Hf3ZrSe8 (P-3m1) by PET-OMat-S+D3(BJ) (machine-learned potential) -> modulus of rigidity (Hill average) 28.83 GPa, modulus of elasticity (Hill average) 69.86 GPa, second-order elastic constant C11 120.2 GPa, second-order elastic constant C12 27.11 GPa, second-order elastic constant C13 12.57 GPa, second-order elastic constant C33 52.21 GPa